Calculated properties

The (110) surface of Ti3Al7 (C2/m) (7.5 Å film) was studied in MACE-MPA-0 (machine-learned potential), where its surface formation energy equals 1.68 J/m2.
The (100) surface of TaNb5W2 (I4/mmm) (4.6 Å film) was studied in r2SCAN meta-GGA, where its surface formation energy equals 2.60 J/m2.
The (110) surface of Nb3Ni2 (I4/mmm) (6.8 Å film) was studied in AM05 (remark: doubtful: it includes the strain energy of another functional's geometry), where its surface formation energy equals 2.46 J/m2.
Within r2SCAN meta-GGA, the (110) facet of tetragonal Pt₃Ni₂Au intermetallic (P4/mmm) (3.9 Å thin film) (remark: doubtful: it includes the strain energy of another functional's geometry) is found to have a surface formation energy of 1.97 J/m2.
hexagonal Sc₂TeS(11-20) (P6₃/mmc) (3.8 Å thin film) was studied in DFT (PBEsol), where its surface formation energy equals 0.81 J/m2.
Within DFT (PBEsol), the (11-20) facet of rhombohedral MgSc₂Au₄In intermetallic (R-3m) (7.0 Å thin film) is found to have a surface formation energy of 1.15 J/m2.
Within DFT (PBEsol), the (001) surface of V (Im-3m) (5.9 Å film) is found to have a surface formation energy of 2.91 J/m2. In the lab, V (bcc, Im-3m) shows a mean surface energy of 2.5 J/m².
The (110) facet of tetragonal RhPt₂Al₃ intermetallic (P4/mmm) (8.2 Å thin film) was studied in r2SCAN+SOC, where its surface formation energy equals 1.51 J/m2.
Within SevenNet-l3i5 (machine-learned potential), the (100) facet of tetragonal ZrNbGa intermetallic (P4/nmm) (5.7 Å thin film) is found to have a surface formation energy of 1.74 J/m2.
The (0001) facet of hexagonal Zn₄Al₃ intermetallic (P6₃/m) (4.6 Å thin film) was studied in HSE06 hybrid DFT (remark: doubtful: it includes the strain energy of another functional's geometry), where its surface formation energy equals 0.55 J/m2.
The (001) facet of tetragonal CoPt intermetallic (P4/nmm) (14.4 Å thin film) was studied in HSE06 hybrid DFT (remark: doubtful: it includes the strain energy of another functional's geometry), where its surface formation energy equals 0.66 J/m2.
Within r2SCAN+D3(BJ)-ATM, the (010) surface of NbV2C (Cmcm) (13.2 Å film) is found to have a surface formation energy of 3.33 J/m2.
The (110) facet of cubic Rb₂LaOsO₆ (rubidium lanthanum osmium oxide) (Fm-3m) (6.0 Å thin film) was studied in MACE-MPA-0 (machine-learned potential), where its surface formation energy equals 0.66 J/m2.
Within r2SCAN+D4, the (110) facet of orthorhombic Fr₂Te₃ (francium telluride) (Cmc2₁) (20.8 Å thin film) is found to have a surface formation energy of 0.20 J/m2.
Within DFT (PBEsol), the (001) facet of monoclinic Mg₅In₂Sn₂ intermetallic (C2/m) (18.5 Å thin film) is found to have a surface formation energy of 0.64 J/m2.
tetragonal Y₄SiAs₂Se(100) (I-4m2) (5.7 Å thin film) was studied in DFT (PBEsol), where its surface formation energy equals 0.78 J/m2.
triclinic Pb₇S₅Se₂(010) (P-1) (8.5 Å thin film) was studied in HSE06 hybrid DFT, where its surface formation energy equals 0.36 J/m2.
The (10-10) facet of hexagonal ScNb₂B₆ (scandium niobium boride) (P6/mmm) (13.9 Å thin film) was studied in DFT (PBEsol), where its surface formation energy equals 3.89 J/m2.
The (10-10) surface of Mg5Bi (R32) (4.8 Å film) was studied in r2SCAN+D3(BJ)-ATM (remark: doubtful: it includes the strain energy of another functional's geometry), where its surface formation energy equals 0.69 J/m2.
The (0001) facet of trigonal Pt₇Au₂ intermetallic (P-31m) (13.7 Å thin film) was studied in TM (remark: doubtful: it includes the strain energy of another functional's geometry), where its surface formation energy equals 2.01 J/m2.
The (11-20) facet of rhombohedral Zn₂In₂O₅ (zinc indium oxide) (R3m) (3.4 Å thin film) was studied in r2SCAN meta-GGA, where its surface formation energy equals 0.90 J/m2.
The (010) surface of Mo3CoNi2Si3 (Imm2) (8.1 Å film) was studied in HSE06 hybrid DFT (remark: doubtful: it includes the strain energy of another functional's geometry), where its surface formation energy equals 1.87 J/m2.
Within MACE-MPA-0 (machine-learned potential), the (100) facet of tetragonal WCo₃ intermetallic (I4/mmm) (7.1 Å thin film) is found to have a surface formation energy of 2.98 J/m2.
Within HSE06 hybrid DFT, the (10-10) surface of AuPd2InSn2 (P-3m1) (7.9 Å film) (remark: doubtful: it includes the strain energy of another functional's geometry) is found to have a surface formation energy of 0.56 J/m2.
Within DFT (PBEsol), rhombohedral cesium hexafluoroaurate(11-20) (R-3) (4.0 Å thin film) is found to have a surface formation energy of 0.08 J/m2.
Within DFT (PBEsol), the (10-11) surface of WPd4 (R-3m) (4.8 Å film) is found to have a surface formation energy of 2.11 J/m2.
Within HSE06 hybrid DFT, the (001) facet of monoclinic NiAu₂Sn₄ intermetallic (C2/m) (11.5 Å thin film) (remark: doubtful: it includes the strain energy of another functional's geometry) is found to have a surface formation energy of 0.86 J/m2.
tetragonal Hf₃Zr₂CN₄(110) (I4/mmm) (4.5 Å thin film) was studied in PET-OMAD-S (machine-learned potential), where its surface formation energy equals 1.55 J/m2.
Within DFT-LDA, the (100) facet of tetragonal Cd₄ZnTe₅ (cadmium zinc telluride) (I-4) (10.1 Å thin film) (remark: doubtful: it includes the strain energy of another functional's geometry) is found to have a surface formation energy of 0.59 J/m2.
monoclinic BaMnAs₂O₈(100) (C2/m) (12.1 Å thin film) was studied in r2SCAN meta-GGA (remark: not the ground state), where its surface formation energy equals 1.39 J/m2.
The (100) facet of tetragonal WCoNi₂ intermetallic (I4/mmm) (3.5 Å thin film) was studied in DFT (PBEsol), where its surface formation energy equals 3.13 J/m2.
The (001) facet of orthorhombic MoCoGe (molybdenum cobalt germanide) (Pnma) (6.9 Å thin film) was studied in DFT (PBEsol), where its surface formation energy equals 2.61 J/m2.